Si: the Si(001) surface with 1 As, 2 B and 2 H added, structure c4f0a3 was studied in PBEsol, where its energy relative to the initial configuration equals -1.00 eV. HfO2: polar orthorhombic HfO2 with 1 O and 2 Ti added, and 2 Hf removed, in charge state −2, structure 932e7e was studied in PBEsol, where its energy relative to the initial configuration equals -0.28 eV.